[HSE06 on r²SCAN geometries] amorphous Ga-Zn oxide (Ga:Zn = 5:1), 12 Zn atoms, defect-free, quenched sample 4 (remark: such values missed their lab check; a learned potential made the glass): mean size of the quadrupole coupling C_Q of ⁶⁷Zn (over all) = 23.9 MHz, mean size of the quadrupole coupling C_Q of ⁶⁷Zn (over the 8 bonded to 4 O) = 25.0 MHz, mean size of the quadrupole coupling C_Q of ⁶⁷Zn (over the 3 bonded to 5 O) = 12.4 MHz